Computed values

Calculations on tetragonal In2Te3 (space group #109) with r2SCAN+rVV10 shifted to the HSE06 gap yield a computed excess of the optical onset over the energy gap of 0.18 eV, an energy at which direct absorption first reaches 10 per micrometre of 2.79 eV, an α at 589 nm (direct transitions only) of 1.1 per μm and a limiting efficiency of a 0.5-micrometre-thick solar cell based on the direct absorption spectrum of 18.5 %.
Calculations on monoclinic Sr5Ca3Si4 (space group #6) with r2SCAN shifted to the HSE06 gap yield a computed excess of the optical onset over the energy gap of 0.02 eV, an energy at which direct absorption first reaches 10 per micrometre of 1.68 eV, an α at 589 nm (direct transitions only) of 53 per μm and a limiting efficiency of a 0.5-micrometre-thick solar cell based on the direct absorption spectrum of 25.9 %.